DFT results

1. YClBr2 in C2/m: HSE06+D3 shortest distance from Y to its first shell of neighbours 2.639 Å, longest distance from Y to its first shell of neighbours 2.795 Å